Computed values

Q: What does PBE give for Be5 C1 Ni1 (#123)?
A: The net moment is 0.00 μB per atom.

Task: estimate the r2SCAN+rVV10 result for indium selenide chloride (InSeCl) (#164).
Answer: net moment 0.00 μB per atom